When the transition state of the gas-phase silylation Ir(hfac)(CO)2 + SiH4 → Ir(SiH3)(CO)2 + Hhfac (singlet path, step 1 of 2; Hhfac: hexafluoroacetylacetone (enol), hfac: hexafluoroacetylacetonate) is calculated with ωB97X-D3(BJ), the Ir–O distance (bond broken in the reaction) is 2.07 angstrom, the Ir-O Mayer bond order (bond broken by the reaction) is 0.68, the H–Si distance (bond broken in the reaction) is 1.58 angstrom, the H-Si Mayer bond order (bond broken by the reaction) is 0.72, the distance between the Ir and Si atoms that become bonded in the reaction is 2.64 angstrom and the Mayer bond order for the iridium–silicon bond established in the course of the reaction is 0.40.